Computed values

## Si(001)-(2×1)-H surface, reaction Si2H6(g) + H* → SiH3* + SiH4(g) (exchange with a surface group; the molecule's Si atom gives one of its own H atoms to the leaving group, and takes the surface's) at a surface Si atom, periodic surface cell, 2.36 nm²
r²SCAN+rVV10 results
remark: not checked against measurements
ΔE_ads before reaction (negative if bound): -0.34 eV
ΔE_rxn from the separated reactants to the separated products: -0.29 eV
E(adsorbed products) − E(separated reactants), before desorption: -0.43 eV
energy cost of desorbing the gaseous product from the surface: 0.14 eV

## amorphous HfO₂ with 6.7×10¹⁴ OH/cm², reaction O-H* + AlEt3 → O-AlEt2* + C2H6 (first ligand exchange), periodic surface cell, 1.19 nm²
r²SCAN+rVV10 results
remark: not checked against measurements; one patch of a glass that a learned potential made
ΔE_ads before reaction (negative if bound): -2.01 eV
ΔE_rxn from the separated reactants to the separated products: -3.32 eV
ΔE_rxn from the separated reactants to the separated products, at the most favourable site found: -3.54 eV
E(adsorbed products) − E(separated reactants), before desorption: -3.63 eV
energy cost of desorbing the gaseous product from the surface: 0.32 eV

## monolayer h-BN, reaction HfCl4 → HfCl3* + Cl* (dissociative adsorption), slab area 1.35 nm² per cell
RPBE//r²SCAN+rVV10 results
remark: not checked against measurements
pre-reaction adsorption energy (negative = energetically favorable): 0.26 eV
energy change on forming the product from the separated reactants: 3.34 eV

## (101) face of α-cristobalite (SiO₂) bearing 4.9 single silanols (≡Si–OH) per square nanometre, reaction O-AlMe2* + OH → O-AlMe(OH)* + Me (ligand's substitution by a radical; following O-H* + AlMe3 → O-AlMe2* + CH4; the grafted Al is bonded to one O and one OH of the surface), slab area 1.63 nm² per cell
HSE06-D3(BJ)//r²SCAN+rVV10 with a ωB97M-V cluster correction results
remark: not checked against measurements; an electron probably moves on adsorption; the surface has already gained unpaired spins
pre-reaction adsorption energy (negative = energetically favorable): -2.05 eV

## β-Si3N4(0001) with 6.0 NH2 and 6.0 NH per nm², reaction N-H* + ZrCl4 → N-ZrCl3* + HCl (first ligand exchange), 1.50 nm² cell
HSE06-D3(BJ)//r²SCAN+rVV10 results
remark: not checked against measurements; other bonds change too
ΔE_ads before reaction (negative if bound): -1.81 eV

## H-passivated GaN(0001), reaction CH3(g) + H* → CH4(g) (abstraction by a radical) at a surface Ga atom, H coverage of 3/4 monolayer, surface supercell of 1.05 nm²
HSE06-D3(BJ)//r²SCAN+rVV10 results
remark: not checked against measurements
ΔE_ads before reaction (negative if bound): -0.86 eV
ΔE_rxn from the separated reactants to the separated products: -1.17 eV
E(adsorbed products) − E(separated reactants), before desorption: -1.55 eV
energy cost of desorbing the gaseous product from the surface: 0.38 eV

## clean Si(001)-2×1, reaction PH3(g) → PH2* + H* (dissociative adsorption) at the two atoms of one dimer (bare Ge and bare Ge), 2.36 nm² cell
RPBE//r²SCAN+rVV10 results
remark: not checked against measurements; the adsorbed state is at another site
ΔE_ads before reaction (negative if bound): -0.70 eV

## 2×1-reconstructed clean Ge(001) surface at +1.5% biaxial in-plane strain, reaction SiH3CH3(g) → SiH2CH3* + H* (dissociative adsorption) at the two atoms of one dimer (bare Ge and bare Ge), periodic surface cell, 2.64 nm²
RPBE//r²SCAN+rVV10 results
remark: not checked against measurements
ΔE_ads before reaction (negative if bound): 0.25 eV
E_rxn (product vs. separated reactants): -0.81 eV

## bare Si(001)-2×1 surface, reaction PH3(g) → PH2* + H* (dissociative adsorption; PH2 goes to the Si atom and H to the P atom) at the two atoms of one dimer (bare Si and bare P), periodic surface cell, 2.36 nm²
HSE06-D3(BJ)//r²SCAN+rVV10 results
remark: not checked against measurements; its electronic state is in doubt; the adsorbed state is at another site
ΔE_ads before reaction (negative if bound): -1.34 eV

## clean (001)-oriented slab of monoclinic WO₃, etch step HF(g) → F (on 1 W) + H (on 1 O) (HF splitting its H-F bond, starting over W and O), 1.08 nm^2 surface supercell
HSE06-D3(BJ)//r²SCAN+rVV10 results
remark: not checked against measurements
adsorption energy of the reactant in the initial state, negative when bound: -0.54 eV
product energy with respect to the separated reactants: -0.20 eV

## pristine InP(110), reaction Si2H6(g) → SiH3* + SiH3* (dissociative adsorption; SiH3 goes to the In atom and SiH3 to the P atom) at two top atoms that surface each other across a trough (bare In and bare P), slab area 1.47 nm² per cell
rev-vdW-DF2//r²SCAN+rVV10 results
remark: not checked against measurements
pre-reaction adsorption energy (negative = energetically favorable): -0.58 eV
energy change on forming the product from the separated reactants: -0.58 eV

## InF₃(01-12) slab, ligand transfer F* + Hhfac → hfac* + HF, which hands hfac to a top In atom (originally bonded to 6 F), 1.17 nm^2 surface supercell
HSE06-D3(BJ)//r²SCAN+rVV10 results
remark: not checked against measurements
adsorption energy of the reactant in the initial state, negative when bound: -0.80 eV
energy of the adsorbed products relative to the separated reactants, before desorption: -0.52 eV
reaction energy from the separated reactants to the separated products, in the surface's lowest form found: -0.34 eV

## 4H-SiC(0001), with one H on each top Si atom, reaction Si-H* + SiMe3(NMe2) → Si-SiMe3* + HNMe2 (ligand exchange on a hydrogen-ended surface), periodic surface cell, 0.98 nm²
rev-vdW-DF2//r²SCAN+rVV10 results
remark: not checked against measurements; on the hexagonally stacked one of this polytype's two terraces
ΔE_ads before reaction (negative if bound): -0.41 eV
ΔE_rxn from the separated reactants to the separated products: 0.76 eV
E(adsorbed products) − E(separated reactants), before desorption: 0.47 eV
energy cost of desorbing the gaseous product from the surface: 0.29 eV